Simulation summary

alpha-cristobalite SiO2 (101) surface, single silanol coverage 4.9 /nm², reaction O-Sb(OEt)2* + Se(SiMe3)2 → O-Sb(OEt)(Se(SiMe3))* + SiMe3(OEt) (ligand swap with a co-reactant; following O-H* + Sb(OEt)3 → O-Sb(OEt)2* + EtOH; the grafted Sb is bonded to one O of the surface), 1.63 nm² surface cell by rev-vdW-DF2//r²SCAN+rVV10 (remark: not checked against measurements; includes a rearrangement after desorption) → overall energy barrier including desorption (largest rise from any state to a later one) 0.91 eV
Ge(111) whose top-layer Ge atoms each carry one H, etch step (*Ge)SiH2Cl + H(g) → *Ge• + SiH3Cl(g) (H• breaking the last Si-Ge back bond, from the Si side), 1.25 nm² surface cell by RPBE//r²SCAN+rVV10 (remark: r2SCAN+rVV10 missed its lab check on barriers; no saddle was found; semilocal DFT tends to lower or remove radicals' barriers) → overall barrier including desorption (largest rise from any state to a later one) 0.04 eV
hydroxylated α-Al2O3(0001), with 15.3 bridging OH per nm², reaction O-H* + Al(OMe)3 → O-Al(OMe)2* + MeOH (first ligand exchange), 1.37 nm² cell by HSE06-D3(BJ)//r²SCAN+rVV10 (remark: r2SCAN+rVV10 missed its lab check on barriers; the path ends above the lowest product, and the step's own rise may be far lower) → overall energy barrier including desorption (largest rise from any state to a subsequent one) 1.17 eV
C migration at Mo(100) (toward the bulk), 1.3 C atoms/nm², from the lowest-energy site within 2.15 Å below the surface to the lowest-energy site at a depth of 2.15–4.3 Å by rev-vdW-DF2 (remark: this method missed its lab check) → effective barrier for the overall process, ZPE not included 2.09 eV, ZPE correction to Ea -0.04 eV, attempt frequency ν0 (T = 300 °C) 8.7e+12 s⁻¹